1. atomic H adsorbed on Rh(111) precovered with 9.9 F per nm², 1.01 nm² cell: optB88-vdW//rev-vdW-DF2 (remark: the same calculation in rev-vdW-DF2 missed its lab check on clean surfaces) reaction energy of formation from gaseous H2 -0.27 eV, change in adsorbate binding energy from the clean surface (positive = weakened, negative = strengthened) 0.19 eV
2. CH3O on CH2CHCH2/Ir(111) at a precoverage of 2.9 CH2CHCH2/nm², 1.03 nm² cell: rev-vdW-DF2 (remark: this method missed its lab check on clean surfaces) E_f [CH4(g)/H2O(g)/H2(g) reference] 1.09 eV, change in adsorbate binding energy from the clean surface (positive = weakened, negative = strengthened) -0.04 eV
3. Cu(CF2C(O)CHC(CF3)O)(hfac) adsorbed on Al/Cu-terminated η2-CuAl(001) (axes b < c < a), hfac: hexafluoroacetylacetonate: rev-vdW-DF2 (remark: this method missed its lab check; some starts fell apart, so it may be short-lived) formation energy (reference states: Cu(s), H2O(g), CH4(g), HF(g), H2(g)) 14.97 eV
4. atomic Al adsorbed on Al-terminated RuAl(100) precovered with 14.9 Al per nm², 1.61 nm² cell: r2SCAN+rVV10//rev-vdW-DF2 (remark: the same calculation in rev-vdW-DF2 missed its lab check on clean surfaces; the layer is metastable) formation energy with solid elemental Al as reference -0.01 eV
5. SiH3SiH2 on Mo3Si(110) with Si termination and an F precoverage of 17.7 per nm², 1.35 nm² cell: optB88-vdW//rev-vdW-DF2 (remark: the same calculation in rev-vdW-DF2 missed its lab check on clean surfaces; the surface itself rearranges; the layer rearranges into a higher form than its reference, and a lower one may exist; an adsorbed state may be short-lived) formation energy relative to SiH4(g) and H2(g) 1.05 eV
6. C on Si's site near the interface of nitrided SiO2 on the polar faces of 4H-SiC, 0.9 Å into the amorphous SiO2 from interface 2, the C face, (000-1), of 4H-SiC against nitrided SiO2, at a site bonded to 1 C + 3 O, Fermi level at the VBM of 4H-SiC, against graphite and Si: r²SCAN (remark: one site in one model; includes a wider rearrangement of the stack; its depth differs with its charge; not checked against measurements) E_f (q = -2) 11.04 eV
7. COOH(ads) on Ru(10-15) precovered with cyclopentadienyl (Cp) groups at 1.8 per nm², 1.69 nm² cell: RPBE//rev-vdW-DF2 (remark: the same calculation in rev-vdW-DF2 missed its lab check on clean surfaces) E_f [H2O(g)/CH4(g)/H2(g) reference] 1.57 eV